We ran DFT (LDA) on CsSbTe2 (R3m) and found that its conduction-band effective mass is 0.14 m_0.

We ran r2SCAN+rVV10 on trigonal MnCa2I6 (P-31m, trigonal) (remark: doubtful) and found that its conduction-band effective mass is 1.78 m_0.

When tetragonal CuPS3 (P4_2/mnm, tetragonal) is calculated with PBEsol+D3, the conduction-band effective mass is 1.99 m_0.

We ran AK13 on C5H3I2N (Fmm2) (at 3 GPa) and found that its conduction-band effective mass is 1.04 m_0.

We ran DFT-PBEsol on monoclinic BeCd3S2Te2 (Pm, monoclinic) ((001) biaxial strain, ε∥ = +1.5%, ε⊥ = 0) and found that its conduction-band effective mass is 0.11 m_0.

We ran DFT-PBEsol on tetragonal Cu4La4O4SSe3 (P4mm, tetragonal) ([110] axis strained by +1.6%, remaining dimensions unchanged) and found that its conduction-band effective mass is 0.55 m_0.

When orthorhombic B6NP5 (Pmm2, orthorhombic) (biaxially strained by +1.5% in the (001) plane) is calculated with DFT (LDA), the conduction-band effective mass is 0.42 m_0.

When InSH (Pm) (+2% uniaxial strain along [001], other dimensions held) is calculated with HSE06+D3, the conduction-band effective mass is 0.31 m_0.